DFT results

With one-shot HSE06 on r²SCAN+rVV10 orbitals and geometries, we obtain for a free-standing (111) slab of cubic (Fm-3m) HfO2 with 5 cation layers (2 substitutional (NH)_O per 44 Å² of each surface) (remark: not checked against measurements) a relative energy of the parent bulk polymorph, referenced to bulk monoclinic P21/c of 238.1 meV per cation.